crystal & space group & case & functional & remark & result \\
\hline
TaFr2Cl6(111) surface & Fm-3m, #225 & 6.0 Å thick & r²SCAN+SOC & - & specific surface energy 0.09 J/m^2 \\
AlGa2InAs4 & Pm, #6 & - & mBJ & - & theoretical largest gap near E_F 1.131 eV; theoretical HOMO-LUMO energy gap ΔE_HL 1.131 eV \\
TlLa3C & Pm-3m, #221 & neutral lanthanum self-interstitial, supercell of 35 atoms & r²SCAN & - & maximum host-atom displacement Δr_max 0.622 Å \\
ZnPtSr2(010) surface & Amm2, #38 & 6.7 Å thick & r²SCAN & - & mean nearest-neighbour (NN) spacing 2.819 Å; extent of the slab's atomic coordinates along the surface normal 4.913 Å; shortest interatomic distance 2.525 Å \\
SnCaBa2Te4 & P2/m, #10 & - & mBEEF & - & theoretical bandgap energy 2.00 eV \\
α-germanium nitride & - & chromium atom occupying a germanium lattice site (site 2 of 2), on 1 of 12 sublattice sites & optPBE-vdW & doubtful: it includes the strain energy of another functional's geometry & substitution energy E_sub -0.05 eV \\
Zn5Ir2La5(100) surface & C2/m, #12 & 17.2 Å thick & MS-PBEl & - & N(E) within ~0.2 eV of E_F 0.857 states/eV per atom \\
InCuAg2S4(100) surface & I-4, #82 & 5.6 Å thick & LDA & - & IP 5.56 eV \\
Mo2RuVO10 & P4, #75 & - & HSE06 & - & N(E) within ~0.4 eV of E_F 0.056 states/eV per atom; spin polarisation of the electronic states near the Fermi level 1.46 %; maximum spin magnetic moment on a single atom 0.773 Bohr magnetons \\
Sn2CdPb3Se6 & P1, #1 & neutral vacant selenium site (next to 2 Cd, 2 Pb and 2 Sn), 24-atom supercell, referenced to the pure elements & PBEsol & - & formation energy 2.07 eV \\
kesterite-type CZTS & - & phosphorus atom occupying a sulfur lattice site, on 1 of 16 sublattice sites & PBEsol & - & substitution energy E_sub 1.16 eV \\
Ni9TiZrY & R3m, #160 & - & r²SCAN & - & N(E) within ~0.4 eV of E_F 1.026 states/eV per atom; G_H 74.13 GPa; polycrystalline Young's modulus (Hill) 195.7 GPa; energy of mixing ΔE_mix (reference states: YZr2Ni9 and YTi2Ni9, both in space group R-3m) -1.012 meV/atom; Poisson's ratio (Hill) 0.320; longitudinal sound speed in the polycrystalline material 5.902 km/s \\
Cd8PS5Te2 & P1, #1 & near configuration & MACE-MPA-0+D3(BJ) (machine-learned potential) & - & pair interaction energy E_int (negative values indicate attraction) 0.130 eV \\
Co3Fe4 & I4/mmm, #139 & - & PBEsol & - & elastic constant C13 173.0 GPa; elastic constant C33 297.0 GPa; elastic constant C44 140.5 GPa; maximum spin magnetic moment on a single atom 2.758 Bohr magnetons; Poisson's ratio (Hill) 0.300; longitudinal sound speed in the polycrystalline material 6.362 km/s \\
Cu14Au19Pt2 & R-3, #148 & far configuration & r²SCAN & - & N(E) within ~0.4 eV of E_F 0.295 states/eV per atom \\
TiAl3-type InPd3 & I4/mmm, #139 & iridium atom occupying an indium lattice site, on 1 of 8 sublattice sites & optB86b-vdW & - & N(E) within ~0.4 eV of E_F 0.762 states/eV per atom \\
SnSr2S3 & C2/c, #15 & - & r²SCAN & - & mean interatomic distance between tin and its 6 nearest neighbouring atoms 2.978 Å \\
AgSn5Sb4 & Fmmm & - & r²SCAN & - & N(E) within ~0.4 eV of E_F 0.461 states/eV per atom \\
TiGeTe4 & Cmc21, #36 & - & SevenNet-0+D3(BJ) (machine-learned potential) & - & G_H 4.88 GPa; polycrystalline Young's modulus (Hill) 13.89 GPa; Poisson's ratio (Hill) 0.424 \\
AuCu3-type Pb3U(111) surface & - & 10.9 Å thick & PBEsol & not the ground state; doubtful & mean nearest-neighbour (NN) spacing 3.212 Å; extent of the slab's atomic coordinates along the surface normal 8.501 Å; shortest interatomic distance 3.150 Å \\
ZnAg2Mg5 & Pbam, #55 & neutral vacant silver site, supercell of 32 atoms & HISS & - & N(E) within ~0.4 eV of E_F 0.247 states/eV per atom \\
Rh3IrRu2Zr2 & Fmmm, #69 & - & r²SCAN & - & average volume per atom 15.3 Å³/atom \\
CoIr4Ru4(110) surface & I4/mmm, #139 & 11.3 Å thick & vdW-DF2 & - & electron work function 5.56 eV \\
WRh3 & Pmmn & (001) surface, 4.7 Å film & r²SCAN & - & specific surface energy 2.56 J/m^2 \\
In2BNP2 & P3m1, #156 & neutral oxygen interstitial defect, 24-atom supercell, referenced to the pure elements & PBEsol & - & formation energy -2.78 eV \\
ZnO & Pnma & (001) surface, 7.8 Å film & PET-OMAD-S (machine-learned potential) & - & specific surface energy 0.53 J/m^2 \\
Ir4CoY & Cmmm, #65 & - & PBEsol & - & enthalpy of formation -0.24 eV atom⁻¹ \\
IrPTe(010) surface & Pca21, #29 & 18.2 Å thick & PET-OMAD-S (machine-learned potential) & - & specific surface energy 0.82 J/m^2 \\
Pd2RbCs3H4 & Amm2, #38 & - & LDA & - & m_h* (harmonic average over directions) 0.838 m0; energy of mixing ΔE_mix (reference states: Cs2PdH2 and Rb2PdH2, both in space group I4/mmm) 5.007 meV/atom \\
ullmannite-type BiIrSe(001) surface & - & 12.6 Å thick & r²SCAN & - & IP 4.74 eV \\
AlInYN3 & P21, #4 & - & r²SCAN & - & theoretical largest gap near E_F 2.430 eV; theoretical HOMO-LUMO energy gap ΔE_HL 2.430 eV \\
In3MgBa(100) surface & I-4m2, #119 & 7.2 Å thick & PBEsol & - & N(E) within ~0.2 eV of E_F 0.826 states/eV per atom \\